[r2SCAN on r2SCAN+rVV10 geometries] α-cristobalite SiO2(101) with 4.9 single silanols per nm², C atom (in C2H7NOSb; bonded to 3 H and N; C-N 1.47 Å) of the adsorbed product of the step O-Sb(NMe2)2* + H2O → O-Sb(NMe2)(OH)* + HNMe2 (earlier: Sb(NMe2)3 binds at O-H and loses NMe2 as HNMe2), coverage 0.61 per nm² (remark: the product may have lower forms): Bader charge of C (ground state) = 0.34 e